Relaxed structures from a DFT study of an O vacancy near the interface of HfO2 on Ge(001)

They can include metastable forms and reference structures, such as a clean host or a free molecule. Learned potentials proposed many of the starting structures, and made any amorphous part.

A reaction's end (Ge88H6Hf37O85), relaxed in r2SCAN:
216
Lattice="11.3521 0 0 0 11.3521 0 -0.0988 -0.4446 27.7928" pbc="T T T"
Ge 0.321 2.432 0.472
Ge 8.136 5.502 0.542
Ge 5.852 7.94 0.496
Ge 11.128 8.728 0.472
Ge 2.635 0.054 0.599
Ge 5.114 3.23 0.641
Ge 3.286 4.978 0.653
Ge 8.819 11.221 0.712
Ge 9.83 6.999 1.682
Ge 7.082 9.764 1.721
Ge 4.207 1.372 1.915
Ge 1.45 4.072 1.944
Ge 4.189 6.889 1.931
Ge 6.92 4.083 2.05
Ge 1.306 9.901 1.987
Ge 10.088 1.379 2.078
Ge 11.303 5.603 3.163
Ge 8.498 8.406 3.245
Ge 5.679 11.232 3.189
Ge 2.791 8.423 3.267
Ge 2.793 2.674 3.439
Ge 8.502 2.748 3.355
Ge 5.638 5.609 3.454
Ge 0.024 11.269 3.528
Ge 7.084 1.27 4.695
Ge 9.927 4.233 4.708
Ge 1.37 6.988 4.662
Ge 4.253 9.856 4.675
Ge 4.216 4.15 4.797
Ge 7.095 7.057 4.761
Ge 9.875 9.808 4.763
Ge 1.436 1.332 4.904
Ge 5.691 2.727 6.131
Ge 2.798 5.616 6.132
Ge -0.01 8.404 6.128
Ge 5.671 8.48 6.145
Ge 8.493 -0.084 6.158
Ge -0.007 2.821 6.179
Ge 8.526 5.646 6.154
Ge 2.886 11.249 6.204
Ge 7.106 4.188 7.531
Ge 4.223 7.053 7.537
Ge 4.294 1.352 7.598
Ge 9.932 1.362 7.554
Ge 1.421 4.24 7.598
Ge 9.943 7.038 7.602
Ge 1.413 9.828 7.553
Ge 7.087 9.887 7.586
Ge 5.662 5.625 8.919
Ge 0.013 -0.073 8.957
Ge 5.697 -0.056 9.013
Ge 2.867 2.812 8.976
Ge 8.566 2.827 8.957
Ge 0.022 5.65 9.025
Ge 2.823 8.457 8.995
Ge 8.551 8.514 8.991
Ge 1.442 1.362 10.339
Ge 7.164 1.393 10.33
Ge 7.09 7.071 10.301
Ge 10.003 4.203 10.431
Ge 4.261 4.263 10.411
Ge 4.236 9.891 10.4
Ge 1.39 7.107 10.462
Ge 9.97 9.915 10.475
Ge 5.799 2.841 11.703
Ge 8.584 5.762 11.701
Ge 5.662 8.434 11.748
Ge 2.87 0.031 11.798
Ge 8.562 0.063 11.828
Ge 0.074 2.712 11.832
Ge 2.777 5.659 11.839
Ge 0.055 8.554 11.98
Ge 7.311 4.2 13.045
Ge 4.386 1.486 13.108
Ge 7.079 9.95 13.079
Ge 4.209 7.068 13.224
Ge 1.411 4.214 13.263
Ge 9.957 7.052 13.335
Ge 9.988 1.365 13.368
Ge 1.464 10.095 13.376
H 1.839 1.441 14.347
Ge 5.92 5.705 14.267
Ge 5.559 -0.127 14.474
Ge 2.8 2.63 14.517
Ge 9.091 3.346 14.512
Ge 10.854 5.104 14.484
Ge 8.246 8.408 14.537
Ge 3.185 8.86 14.594
O 6.809 7.272 14.691
Ge 0.003 0.037 14.969
O 4.358 10.118 15.26
H 6.336 0.503 15.643
H 0.629 1.173 15.817
H 11.281 5.349 15.919
O 5.918 5.224 15.976
O 3.244 2.671 16.22
O 8.574 3.081 16.181
O 2.608 8.444 16.174
O 10.654 10.394 16.222
O 3.069 5.581 16.345
O 8.009 8.842 16.256
O 8.504 5.976 16.658
Hf 6.61 7.147 16.837
O 0.071 7.879 17.079
O 5.017 8.162 17.182
Hf 7.449 4.201 17.425
Hf 1.939 6.892 17.394
O 2.029 10.761 17.368
O 4.345 0.531 17.547
O 8.102 0.534 17.54
O 5.707 3.036 17.482
Hf 3.965 4.359 17.595
Hf 3.953 9.794 17.656
O 0.344 5.613 17.8
Hf 2.459 1.348 17.924
Hf 0.311 9.724 17.921
Hf 6.242 1.155 18.095
Hf 9.895 6.68 18.123
Hf 8.175 9.864 18.125
O 2.221 3.372 18.259
O 5.836 5.651 18.338
O 6.2 10.325 18.341
O 7.65 7.744 18.513
Hf 9.711 1.543 18.637
O 0.483 1.221 18.655
O 2.175 8.471 18.727
O 9.947 10.852 18.76
O 7.96 2.719 18.924
O 10.421 3.491 18.886
O 8.311 5.258 18.934
O 2.88 5.727 18.893
O 9.98 8.543 18.983
Hf 0.828 4.348 19.311
O 4.045 9.978 19.661
O 2.852 1.122 19.899
Hf 6.797 6.481 19.909
O 5.838 0.997 20.011
O 4.284 3.719 19.955
O 10.364 6.001 20.024
O 0.675 10.192 19.971
O 7.962 10.159 20.204
Hf 9.091 4.074 20.432
O 5.98 8.194 20.523
O 10.007 1.574 20.664
Hf 2.485 9.132 20.723
Hf 9.89 9.791 20.694
Hf 5.905 10.268 20.697
Hf 0.885 0.89 20.787
O 1.161 2.894 20.811
Hf 3.418 5.406 20.865
Hf 4.45 2.063 21.044
O 1.315 5.439 21.005
O 7.9 5.527 21.305
O 3.334 7.364 21.3
O 5.379 5.787 21.454
O 9.378 8.215 21.822
O 10.475 4.312 21.909
Hf 10.879 6.552 21.946
O 0.723 8.291 21.941
O 8.066 3.108 21.995
O 1.92 10.834 22.032
O 4.14 9.562 22.069
O 10.719 10.961 22.178
O 5.324 0.345 22.354
Hf 5.119 7.784 22.398
O 3.14 1.763 22.537
O 8.055 0.354 22.577
Hf 0.982 3.883 22.601
O 3.022 4.403 22.595
Hf 9.426 1.703 22.72
O 5.321 3.159 22.66
Hf 6.78 4.547 22.713
O 6.693 9.268 22.726
O 0.267 1.924 23.167
Hf 3.549 -0.146 23.356
O 6.705 6.733 23.361
Hf 0.563 9.75 23.375
O 0.714 5.771 23.51
O 9.497 6.348 23.462
Hf 8.319 8.119 23.664
Hf 6.687 -0.215 23.918
Hf 3.751 3.221 24.065
O 2.404 9.655 24.2
O 4.528 7.457 24.314
O 9.441 3.337 24.429
O 10.286 8.938 24.35
O 1.682 3.608 24.636
O 9.536 0.876 24.69
O 7.232 4.637 24.656
O 4.87 10.422 24.723
O 2.905 1.333 24.935
O 7.97 9.836 24.914
O 6.891 1.511 25.027
O 4.679 4.719 25.001
O 0.347 -0.328 25.076
Hf 0.917 1.634 25.107
Hf 9.223 5.314 25.13
Hf 5.979 6.274 25.29
Hf 1.364 5.671 25.456
O 8.039 7 25.491
Hf 3.589 8.801 25.591
Hf 9.759 10.462 25.597
Hf 8.51 2.225 25.831
O 2.134 7.437 25.808
O 10.911 5.664 26.152
O 10.964 2.301 26.631
O 5.189 7.799 26.659
O 2.444 4.777 26.916
O 8.611 0.417 27.036
H 5.505 2.397 27.031
O 8.549 4.067 26.955
H 0.406 7.927 26.979
O 3.263 9.93 27.22
O 1.461 0.84 27.588
O 6.66 6.029 27.621
O 9.907 9.633 27.607

A reaction's end (Ge88H6Hf37O85), relaxed in HSE06:
216
Lattice="11.3521 0 0 0 11.3521 0 -0.0988 -0.4446 27.7928" pbc="T T T"
Ge 0.297 2.401 0.49
Ge 8.115 5.498 0.537
Ge 5.837 7.932 0.512
Ge 11.092 8.695 0.471
Ge 2.607 0.028 0.616
Ge 5.058 3.192 0.637
Ge 3.256 4.955 0.666
Ge 8.807 11.191 0.695
Ge 9.793 6.971 1.686
Ge 7.056 9.747 1.72
Ge 4.159 1.342 1.931
Ge 1.412 4.041 1.946
Ge 4.169 6.856 1.928
Ge 6.884 4.049 2.015
Ge 1.278 9.854 1.977
Ge 10.055 1.341 2.082
Ge 11.247 5.554 3.153
Ge 8.449 8.366 3.239
Ge 5.628 11.188 3.179
Ge 8.445 2.702 3.331
Ge 2.746 8.367 3.255
Ge 2.727 2.624 3.442
Ge 5.598 5.554 3.439
Ge 11.335 11.211 3.513
Ge 1.316 6.931 4.638
Ge 7.025 1.224 4.67
Ge 9.862 4.18 4.688
Ge 7.045 7.006 4.747
Ge 4.201 9.8 4.657
Ge 9.828 9.758 4.74
Ge 4.159 4.095 4.766
Ge 1.371 1.267 4.904
Ge 5.615 2.664 6.098
Ge 2.729 5.543 6.094
Ge 8.459 5.582 6.139
Ge 11.278 8.335 6.095
Ge 5.603 8.413 6.125
Ge 8.427 11.207 6.114
Ge 11.253 2.746 6.158
Ge 2.825 11.175 6.19
Ge 9.82 1.296 7.534
Ge 7.009 4.125 7.494
Ge 1.347 4.155 7.546
Ge 4.149 6.968 7.494
Ge 1.344 9.739 7.524
Ge 7.031 9.826 7.542
Ge 4.227 1.286 7.573
Ge 9.883 6.974 7.573
Ge 2.781 2.737 8.937
Ge 8.414 2.746 8.933
Ge 5.57 5.547 8.895
Ge 11.271 11.196 8.889
Ge 5.64 -0.13 8.968
Ge 11.3 5.552 8.968
Ge 2.738 8.328 8.955
Ge 8.471 8.44 8.95
Ge 1.334 1.275 10.259
Ge 9.869 4.138 10.337
Ge 6.999 7.002 10.259
Ge 4.192 9.765 10.29
Ge 7.018 1.335 10.363
Ge 4.157 4.189 10.389
Ge 1.332 6.94 10.434
Ge 9.894 9.838 10.418
Ge 2.788 -0.131 11.615
Ge 11.266 2.646 11.689
Ge 8.473 5.678 11.652
Ge 5.575 8.345 11.72
Ge 8.49 -0.006 11.776
Ge 5.569 2.74 11.759
Ge 2.699 5.514 11.895
Ge -0.034 8.395 11.858
Ge 7.163 4.135 12.997
Ge 6.982 9.911 13.009
Ge 4.045 1.343 13.101
Ge 1.457 9.863 13.148
Ge 1.248 3.997 13.221
Ge 9.928 1.303 13.292
Ge 4.151 6.986 13.252
Ge 9.866 6.981 13.267
Ge 5.921 5.715 14.31
Ge 5.447 -0.142 14.369
Ge 8.976 3.298 14.397
Ge 10.757 5.029 14.416
Ge 2.083 2.01 14.453
Ge 8.228 8.433 14.472
Ge 0.351 0.141 14.569
Ge 3.151 8.813 14.594
O 6.815 7.288 14.684
O 4.308 10.094 15.224
H 6.253 0.541 15.486
H 11.184 5.276 15.853
O 5.986 5.307 16.036
O 2.503 2.153 16.11
O 8.426 3.151 16.066
O 2.519 8.436 16.145
O 8.106 8.912 16.199
O -0.045 10.872 16.15
H 10.424 2.417 16.478
O 3.173 5.626 16.48
H 11.049 2.018 16.631
O 8.555 6.055 16.672
Hf 6.692 7.238 16.829
O 0.056 7.971 17.059
O 5.093 8.256 17.135
Hf 7.508 4.301 17.404
Hf 1.956 6.957 17.431
O 4.505 0.716 17.54
O 5.737 3.167 17.546
O 8.198 0.611 17.553
O 2.297 10.737 17.588
Hf 4.248 9.989 17.665
Hf 4.153 4.601 17.819
O 0.403 5.673 17.842
Hf 0.473 9.809 17.897
Hf 2.546 1.377 17.973
Hf 9.968 6.766 18.142
Hf 8.264 9.934 18.124
Hf 6.384 1.301 18.156
O 2.48 3.444 18.277
O 6.285 10.447 18.298
O 5.898 5.797 18.39
O 7.711 7.85 18.502
Hf 9.837 1.593 18.643
O 10.082 10.891 18.605
O 0.614 1.314 18.729
O 8.057 2.791 18.876
O 10.527 3.555 18.935
O 8.359 5.343 18.936
O 2.024 8.429 18.85
O 2.955 5.849 19.001
O 10.032 8.614 19.017
Hf 0.993 4.349 19.29
O 4.148 9.976 19.659
Hf 6.892 6.604 19.946
O 2.964 1.181 20.025
O 0.726 10.308 19.991
O 5.919 1.072 20.051
O 4.385 3.85 20.069
O 10.383 6.094 20.054
O 8.061 10.282 20.17
Hf 9.174 4.184 20.423
O 6.08 8.302 20.56
O 10.085 1.549 20.665
Hf 2.53 9.203 20.721
Hf 9.985 9.871 20.681
O 1.243 2.966 20.833
Hf 5.986 10.367 20.769
Hf 0.979 0.954 20.855
O 1.36 5.473 21.006
Hf 3.469 5.509 20.971
Hf 4.512 2.132 21.098
O 7.971 5.62 21.316
O 3.392 7.462 21.378
O 5.456 5.906 21.475
O 9.451 8.321 21.843
O 10.521 4.381 21.932
O 0.783 8.356 21.939
O 8.127 3.188 21.953
Hf 10.933 6.625 21.953
O 4.218 9.669 22.069
O 1.977 10.881 22.075
O 10.774 10.992 22.224
O 5.378 0.44 22.398
Hf 5.187 7.889 22.427
O 8.071 0.451 22.591
O 3.209 1.843 22.605
Hf 1.022 3.955 22.611
Hf 9.466 1.764 22.715
O 5.366 3.256 22.723
O 3.06 4.497 22.672
Hf 6.84 4.622 22.698
O 6.754 9.378 22.728
O 0.316 1.977 23.148
Hf 3.601 -0.084 23.393
O 6.765 6.834 23.375
Hf 0.615 9.787 23.394
O 0.761 5.839 23.516
O 9.546 6.422 23.47
Hf 8.386 8.184 23.675
Hf 6.74 -0.139 23.963
Hf 3.79 3.295 24.12
O 2.463 9.707 24.219
O 4.583 7.519 24.325
O 9.462 3.376 24.43
O 10.347 8.975 24.386
O 1.691 3.659 24.649
O 7.264 4.719 24.631
O 9.591 0.916 24.683
O 4.923 10.487 24.746
O 8.03 9.89 24.914
O 2.918 1.396 24.979
O 0.395 -0.282 25.084
O 6.947 1.561 25.09
Hf 0.935 1.685 25.102
O 4.709 4.783 25.076
Hf 9.249 5.368 25.126
Hf 6.022 6.333 25.3
Hf 1.39 5.715 25.468
O 8.086 7.049 25.509
Hf 3.619 8.834 25.611
Hf 9.816 10.504 25.608
O 2.172 7.474 25.821
Hf 8.591 2.252 25.855
O 10.932 5.696 26.146
O 10.965 2.299 26.648
O 5.212 7.832 26.677
O 8.565 4.103 26.944
O 2.418 4.798 26.94
O 8.654 0.415 27.038
H 5.423 2.337 27.026
H 0.369 7.888 26.983
O 3.282 9.943 27.242
O 1.425 0.805 27.626
O 6.666 6.05 27.624
O 9.898 9.612 27.607

A reaction's end (Ge88H6Hf37O85), relaxed in HSE06:
216
Lattice="11.3521 0 0 0 11.3521 0 -0.0988 -0.4446 27.7928" pbc="T T T"
Ge 0.304 2.377 0.499
Ge 8.115 5.483 0.545
Ge 5.836 7.912 0.516
Ge 11.098 8.682 0.485
Ge 2.606 0 0.646
Ge 5.063 3.18 0.63
Ge 3.247 4.94 0.62
Ge 8.815 11.174 0.701
Ge 9.798 6.959 1.699
Ge 7.062 9.734 1.724
Ge 4.172 1.332 1.933
Ge 1.424 4.035 1.938
Ge 4.159 6.832 1.922
Ge 6.885 4.031 2.026
Ge 1.277 9.833 2.009
Ge 10.056 1.328 2.094
Ge 11.263 5.545 3.161
Ge 8.459 8.36 3.25
Ge 5.644 11.182 3.189
Ge 2.755 8.347 3.275
Ge 2.751 2.631 3.44
Ge 8.453 2.69 3.35
Ge 5.596 5.54 3.446
Ge 11.338 11.204 3.537
Ge 7.039 1.21 4.696
Ge 9.883 4.172 4.7
Ge 1.328 6.914 4.667
Ge 7.053 6.995 4.747
Ge 4.218 9.792 4.667
Ge 4.172 4.086 4.803
Ge 9.834 9.745 4.77
Ge 1.395 1.275 4.898
Ge 5.642 2.657 6.135
Ge 2.74 5.534 6.14
Ge 8.48 5.584 6.144
Ge 11.294 8.326 6.126
Ge 5.622 8.403 6.133
Ge 11.289 2.747 6.17
Ge 2.848 11.189 6.19
Ge 8.436 11.195 6.154
Ge 9.862 1.296 7.54
Ge 7.052 4.13 7.516
Ge 4.174 6.972 7.52
Ge 1.37 9.76 7.523
Ge 4.249 1.275 7.606
Ge 1.357 4.147 7.603
Ge 9.897 6.958 7.608
Ge 7.039 9.798 7.58
Ge 8.492 2.763 8.943
Ge 5.606 5.549 8.915
Ge 11.296 11.196 8.91
Ge 2.821 2.737 8.985
Ge 11.299 5.541 9.035
Ge 2.769 8.372 8.957
Ge 8.493 8.423 8.997
Ge 5.644 11.192 9.009
Ge 1.362 1.268 10.291
Ge 7.094 1.321 10.306
Ge 7.028 6.979 10.314
Ge 4.216 4.196 10.425
Ge 1.354 7.003 10.413
Ge 4.195 9.756 10.382
Ge 9.928 9.836 10.449
Ge 9.887 4.127 10.456
Ge 2.749 -0.144 11.706
Ge 5.708 2.717 11.714
Ge 8.537 0.021 11.778
Ge -0.005 2.621 11.782
Ge 8.444 5.649 11.773
Ge 5.625 8.336 11.785
Ge 2.774 5.65 11.852
Ge -0.015 8.397 11.906
Ge 4.174 1.328 13.011
Ge 7.038 9.937 13.01
Ge 7.161 4.09 13.141
Ge 1.325 4.155 13.151
Ge 9.862 6.995 13.311
Ge 1.439 9.853 13.279
Ge 9.961 1.284 13.355
Ge 4.265 6.97 13.352
Ge 5.497 -0.143 14.377
Ge 2.975 2.882 14.41
Ge 10.811 5.056 14.441
Ge 9.064 3.279 14.503
Ge 5.43 5.131 14.461
Ge 8.183 8.412 14.473
O 6.783 7.341 14.676
Ge 3.183 8.774 14.665
Ge 0.145 -0.046 14.769
O 4.337 3.811 15.09
H 1.107 1.069 15.212
O 4.347 10.095 15.228
H 6.274 0.565 15.5
H 2.413 2.202 15.657
H 11.269 5.288 15.872
O 6.002 5.318 16.135
O 8.67 3.103 16.223
O 8.136 8.925 16.209
O 10.914 10.565 16.232
O 2.612 8.534 16.287
O 3.14 5.793 16.36
O 8.562 6.02 16.668
Hf 6.722 7.237 16.724
O 0.047 7.884 17.067
O 5.098 8.187 17.18
Hf 7.546 4.261 17.415
O 4.396 0.696 17.464
O 5.792 3.108 17.48
Hf 4.203 4.602 17.521
Hf 1.904 6.931 17.463
O 2.148 10.745 17.547
O 8.152 0.631 17.55
Hf 4.163 9.889 17.572
O 2.545 3.279 17.84
O 0.37 5.613 17.925
Hf 0.353 9.736 17.942
Hf 6.303 1.246 18.11
Hf 8.22 9.945 18.072
O 6.224 10.427 18.147
Hf 2.537 1.252 18.183
Hf 9.921 6.751 18.168
O 5.808 5.711 18.44
O 7.719 7.825 18.479
O 0.555 1.486 18.646
Hf 9.764 1.632 18.646
O 10.011 10.94 18.695
O 8.323 5.335 18.929
O 2.911 5.642 18.857
O 1.958 8.392 18.885
O 8.03 2.792 18.955
O 10.479 3.587 18.95
O 10.034 8.654 18.997
Hf 1.073 4.111 19.11
O 4.095 9.941 19.593
Hf 6.834 6.584 19.889
O 5.834 1.003 20.009
O 4.254 3.713 20.03
O 0.683 10.358 20.005
O 2.899 1.053 20.086
O 10.236 6.186 20.104
O 7.95 10.25 20.142
Hf 9.141 4.214 20.438
O 6.015 8.267 20.546
O 10.056 1.523 20.686
Hf 2.487 9.187 20.718
Hf 9.877 9.918 20.684
O 1.243 2.893 20.783
O 1.321 5.353 20.843
Hf 5.9 10.317 20.751
Hf 3.423 5.443 20.854
Hf 0.851 0.909 20.986
Hf 4.509 2.094 21.132
O 7.883 5.605 21.3
O 3.345 7.412 21.291
O 5.384 5.85 21.461
O 10.487 4.394 21.941
Hf 10.891 6.639 21.941
O 0.781 8.334 21.93
O 9.419 8.352 21.855
O 8.093 3.191 21.971
O 4.157 9.629 22.048
O 1.923 10.861 22.129
O 10.742 10.96 22.239
O 5.341 0.39 22.393
Hf 5.117 7.824 22.396
Hf 1.001 3.958 22.52
O 8.059 0.417 22.593
O 3.175 1.809 22.601
O 3.039 4.474 22.602
Hf 9.407 1.778 22.729
O 5.338 3.204 22.715
Hf 6.777 4.62 22.691
O 6.696 9.338 22.73
O 0.286 1.944 23.051
Hf 3.559 -0.113 23.416
O 0.787 5.851 23.448
O 6.715 6.801 23.357
Hf 0.59 9.732 23.406
O 9.512 6.415 23.453
Hf 8.336 8.172 23.662
Hf 6.706 -0.173 23.95
Hf 3.724 3.288 24.086
O 2.44 9.664 24.232
O 4.554 7.512 24.319
O 9.456 3.36 24.433
O 10.319 8.941 24.4
O 1.631 3.64 24.574
O 7.239 4.7 24.625
O 9.63 0.924 24.689
O 4.89 10.479 24.759
O 8.014 9.885 24.899
O 2.838 1.376 24.961
Hf 0.854 1.671 25.049
O 4.677 4.772 25.011
O 0.382 -0.313 25.077
O 6.971 1.526 25.071
Hf 9.213 5.357 25.108
Hf 5.992 6.316 25.287
Hf 1.372 5.693 25.418
O 8.045 7.04 25.487
Hf 3.596 8.805 25.63
Hf 9.802 10.484 25.607
O 2.154 7.441 25.823
Hf 8.591 2.234 25.869
O 10.918 5.682 26.093
O 10.969 2.277 26.653
O 5.193 7.798 26.68
O 8.558 4.093 26.94
O 2.416 4.746 26.877
O 8.655 0.397 27.037
H 5.443 2.326 27.022
H 0.381 7.859 27.004
O 3.267 9.911 27.262
O 6.667 6.033 27.627
O 9.903 9.596 27.603
O 1.408 0.755 27.661

A reaction's end (Ge88H4Hf37O85), relaxed in HSE06:
214
Lattice="11.3521 0 0 0 11.3521 0 -0.0988 -0.4446 27.7928" pbc="T T T"
Ge 0.271 2.424 0.511
Ge 5.788 7.95 0.548
Ge 11.048 8.732 0.474
Ge 2.593 0.057 0.627
Ge 5.026 3.224 0.648
Ge 8.072 5.524 0.576
Ge 3.217 5 0.652
Ge 8.757 11.24 0.711
Ge 9.759 7.001 1.704
Ge 7.027 9.765 1.735
Ge 4.141 1.367 1.945
Ge 1.391 4.065 1.95
Ge 6.852 4.059 2.045
Ge 4.136 6.862 1.967
Ge 1.258 9.869 1.977
Ge 10.031 1.358 2.103
Ge 11.22 5.57 3.162
Ge 5.602 11.201 3.195
Ge 2.713 8.379 3.276
Ge 8.419 8.384 3.259
Ge 2.704 2.645 3.45
Ge 8.421 2.713 3.357
Ge 5.569 5.559 3.472
Ge 11.311 11.215 3.523
Ge 7.006 1.222 4.691
Ge 9.846 4.188 4.706
Ge 1.29 6.933 4.658
Ge 4.18 9.806 4.673
Ge 4.135 4.093 4.794
Ge 7.026 7.011 4.767
Ge 9.81 9.76 4.758
Ge 1.354 1.273 4.909
Ge 5.594 2.656 6.119
Ge 2.704 5.538 6.117
Ge 11.252 8.33 6.116
Ge 5.581 8.412 6.143
Ge 8.405 11.198 6.137
Ge 11.236 2.744 6.173
Ge 8.441 5.583 6.158
Ge 2.805 11.178 6.202
Ge 9.805 1.286 7.547
Ge 6.995 4.115 7.506
Ge 4.136 6.955 7.51
Ge 1.331 9.732 7.532
Ge 4.213 1.272 7.595
Ge 1.331 4.141 7.574
Ge 9.867 6.962 7.6
Ge 7.018 9.808 7.571
Ge 8.396 2.73 8.944
Ge 5.56 5.53 8.911
Ge 11.257 11.18 8.898
Ge 2.771 2.719 8.965
Ge 11.28 5.532 8.996
Ge 2.72 8.312 8.962
Ge 8.454 8.415 8.986
Ge 5.624 11.205 8.992
Ge 1.319 1.248 10.276
Ge 6.995 6.957 10.298
Ge 4.177 9.731 10.302
Ge 7.011 1.317 10.38
Ge 9.846 4.108 10.36
Ge 4.163 4.164 10.412
Ge 1.328 6.92 10.448
Ge 9.896 9.815 10.435
Ge 2.769 -0.172 11.625
Ge 11.246 2.614 11.705
Ge 8.457 5.622 11.708
Ge 5.556 8.307 11.735
Ge 8.493 -0.027 11.784
Ge 5.579 2.718 11.794
Ge 2.696 5.487 11.904
Ge -0.037 8.364 11.882
Ge 6.988 9.87 12.988
Ge 4.03 1.304 13.089
Ge 7.176 4.071 13.09
Ge 1.237 3.974 13.215
Ge 1.442 9.838 13.184
Ge 9.923 1.269 13.324
Ge 4.145 6.939 13.277
Ge 9.87 6.945 13.291
Ge 5.468 -0.167 14.33
Ge 2.063 1.982 14.424
Ge 5.911 5.674 14.353
Ge 9.032 3.249 14.494
Ge 10.779 5.006 14.457
Ge 8.223 8.398 14.463
Ge 0.333 0.109 14.616
Ge 3.143 8.762 14.613
O 6.847 7.217 14.692
O 4.374 10.018 15.191
H 6.271 0.551 15.423
H 11.238 5.234 15.888
O 2.5 2.175 16.065
O 6.001 5.288 16.082
O 8.605 3.074 16.188
O 2.6 8.416 16.22
O 8.089 8.861 16.175
O -0.047 10.785 16.189
O 3.223 5.431 16.326
O 8.627 5.999 16.712
Hf 6.795 7.21 16.857
O 0.281 7.655 16.87
O 5.117 8.1 17.16
O 5.882 3.091 17.427
Hf 2.101 6.713 17.394
O 2.407 10.72 17.387
O 4.542 0.744 17.475
Hf 7.649 4.274 17.49
Hf 4.352 9.917 17.497
O 8.396 0.556 17.557
Hf 4.346 4.543 17.685
Hf 0.728 9.516 17.703
O 6.332 10.444 17.818
Hf 2.641 1.313 17.865
O 0.538 5.533 18.031
Hf 6.446 1.221 18.066
Hf 10.108 6.816 18.09
Hf 8.38 9.921 18.142
O 2.68 3.39 18.243
O 10.123 8.904 18.235
O 6.121 5.684 18.402
O 0.595 1.521 18.64
O 7.808 7.833 18.555
Hf 9.79 1.586 18.725
O 3.415 5.939 18.831
O 2.052 8.233 18.805
O 7.979 2.711 18.944
O 10.386 3.564 18.893
O 8.53 5.305 19.043
Hf 0.982 3.896 19.181
O 9.873 -0.274 19.479
O 4.144 9.879 19.532
O 1.057 10.317 19.668
O 5.855 0.94 19.942
O 2.985 1.15 19.96
O 4.538 3.773 20.005
Hf 7.002 6.573 19.975
O 10.417 6.804 20.043
O 7.646 10.162 20.06
Hf 9.109 4.014 20.523
O 6.036 8.209 20.606
Hf 2.49 9.099 20.639
Hf 0.998 0.745 20.671
O 1.497 5.199 20.688
O 9.89 1.933 20.804
Hf 3.523 5.439 20.79
Hf 5.735 10.289 20.752
O 1.127 2.756 20.914
Hf 4.542 2.091 21.027
Hf 9.215 10.405 21.277
O 7.991 5.561 21.395
O 3.364 7.352 21.374
O 5.477 5.844 21.5
O 10.554 4.609 21.774
Hf 10.821 6.819 21.952
O 0.837 8.405 21.988
O 9.376 8.548 22.005
O 2.007 10.85 22.008
O 4.165 9.598 22.051
O 10.895 -0.125 22.171
O 8.078 3.18 22.152
O 5.41 0.383 22.362
Hf 5.13 7.781 22.418
O 8.237 0.287 22.51
Hf 1.052 4.031 22.512
O 3.084 4.434 22.543
O 3.248 1.798 22.563
O 5.385 3.201 22.693
Hf 6.777 4.64 22.773
O 6.748 9.346 22.791
Hf 9.538 1.916 22.86
Hf 3.587 -0.071 23.358
O 0.197 2.229 23.363
O 0.807 5.913 23.395
O 6.722 6.815 23.442
Hf 0.617 9.879 23.358
O 9.507 6.495 23.53
Hf 8.304 8.2 23.804
Hf 6.7 -0.182 23.968
Hf 3.799 3.286 24.041
O 2.415 9.821 24.267
O 4.553 7.556 24.357
O 10.35 9.091 24.407
O 9.398 3.414 24.489
O 1.773 3.755 24.61
O 9.411 0.94 24.7
O 7.232 4.723 24.727
O 4.932 10.509 24.726
O 0.339 -0.119 25.038
O 2.962 1.446 24.956
O 6.848 1.583 25.006
O 4.691 4.812 24.99
O 7.997 9.923 24.996
Hf 0.993 1.809 25.175
Hf 9.215 5.401 25.172
Hf 1.405 5.765 25.381
Hf 5.964 6.337 25.354
O 8.047 7.069 25.594
Hf 3.581 8.866 25.617
Hf 9.818 10.581 25.638
O 2.123 7.545 25.784
Hf 8.435 2.296 25.867
O 10.956 5.706 26.078
O 10.967 2.354 26.671
O 5.142 7.839 26.718
O 2.414 4.915 26.927
H 5.408 2.365 27.041
O 8.544 4.128 26.992
H 0.28 7.909 26.965
O 8.579 0.497 27.072
O 3.278 9.985 27.248
O 1.419 0.843 27.632
O 9.874 9.684 27.621
O 6.603 6.054 27.659
